Calculated properties

formula, system, method, remark, result
"La/W co-substituted Pca2₁ ZrO₂ (La on 12.5% of cation sites, W on 6.25% of cation sites)", "0 GPa, Zr₂₆La₄W₂O₆₄ quasirandom supercell, single configuration", DFT-r2SCAN, not checked against measurements, Hill bulk modulus 158 GPa; Hill shear modulus 75 GPa
surface reaction Si₃H₈(ads) → SiH₃SiH₂SiH₂(ads) + H(ads) on Co/Si-terminated CoSi(100) initially covered with PF₃ at 4.3 per nm², 1.17 nm² surface supercell, r2SCAN+rVV10//rev-vdW-DF2, the same calculation in rev-vdW-DF2 missed its lab check on clean surfaces' barriers; the slab's lower magnetic state isn't used, activation barrier from the adsorbed reactant 0.11 eV; energy of the transition state relative to the gas-phase reactant -1.27 eV
CH on Se's site in free-standing monolayer PdSe2 (pentagonal), -, dielectric-dependent range-separated hybrid r2SCAN, -, most stable charge with Fermi level in mid gap -1 e; highest stable charge 1 e; lowest stable charge -1 e
"a single Y adatom on TiN(111), with a full layer of NH in the places of the next N", -, r2SCAN+rVV10, it has partly or wholly broken a bond of the surface; an idealized termination, distance to the nearest H atom (at its lowest site) 2.08 Å; height above the clean surface's outermost atom (at its lowest site) 0.50 Å; Bader charge (at its lowest site) 2.01 e; magnitude of its Hirshfeld spin moment (at its lowest site) 0.00 μB